Computed values

According to r²SCAN, tetragonal ScHf2Ir3 [P4/mmm] has a volume of 17.1 Å³/atom.

According to r2SCAN+rVV10 shifted to the HSE06 gap, monoclinic Cs3Nd2TbTe6 [C2/m] has a refractive index along c* at a wavelength of 589 nm of 2.63, a refractive index n along [010] at λ = 589 nm of 2.88 and an a-axis refractive index at 589 nm of 2.88.